SevenNet-l3i5 (machine-learned potential) predicts that Hf2N4TiV (space group R-3m) has a Voigt–Reuss–Hill shear modulus of 103.6 GPa, a modulus of elasticity (Hill average) of 273.9 GPa, an elastic stiffness constant C11 of 389.3 GPa, an elastic stiffness constant C12 of 203.2 GPa, an elastic stiffness constant C13 of 183.1 GPa and an elastic stiffness constant C33 of 382.4 GPa.